{"compound": "LiNaBi₂Se₄", "space_group": "P2/m", "method": "r2SCAN meta-GGA", "mean distance from the Na site to its 6 nearest neighbours [Å]": 2.962}
{"compound": "PdPtBi₂O₈", "space_group": "P2/m", "system": "(100)-plane biaxial strain: -1%", "method": "r2SCAN meta-GGA", "remark": "doubtful: the cells may differ in a second way, such as a distortion that only some of them made, so their differences needn't come from the stated change", "density of states within about 0.4 eV of the Fermi level [states/eV per atom]": 0.319}
{"compound": "C₂Si₃", "space_group": "Imma", "method": "GFN1-xTB (tight binding)", "remark": "doubtful: it relaxed to a cell whose proportions differ from the given one's by over 8%", "volume [Å³ per atom]": 13}
{"compound": "VGaF₃", "space_group": "Pm3̄m", "system": "(001)-plane biaxial strain: +2%", "method": "r²SCAN+rVV10", "net magnetic moment [μB per atom]": 0.0}